A Si atom (bonded to 3 C at 1.86 to 1.97 Å; 1.9 Å from the defect's centre; 6.4 Å into the 4H-SiC from the interface at the C face (000-1) of 4H-SiC) at a C vacancy (charge 0; 6.4 Å into the 4H-SiC from the interface at the Si face (0001) of 4H-SiC) in a stack of SiO2 on the polar faces of 4H-SiC was studied in HSE06 ΔSCF (remark: atoms' shifts narrowly missed their lab check; one small model of the interface; the frozen core made Si's shifts 12% too large in test molecules), where its Si 2p XPS chemical shift from the mean binding energy in the defect-free 4H-SiC interior equals -0.43 eV.
Within PBEsol ΔSCF on HSE06 geometries, a Si atom (bonded to 3 Si at 2.37 to 2.38 Å; 0.0 Å from the defect's centre; 1.2 Å into the Si from the interface) at a Si dangling bond (backed by three Si, a centre of the Pb family) (charge -1; 1.2 Å into the Si from the interface) in a stack of Si(111)–SiO₂ interface model 2 (remark: atoms' shifts narrowly missed their lab check; one small model of the interface; the frozen core made Si's shifts 12% too large in test molecules) is found to have a Si 2p binding energy shift with respect to the average in the interior of defect-free silicon of -1.23 eV, a ΔE_init(Si 2p) relative to the mean binding energy inside the defect-free Si of -1.23 eV and a final-state contribution to the Si 2p core-level shift relative to the mean line inside defect-free Si of 0.00 eV.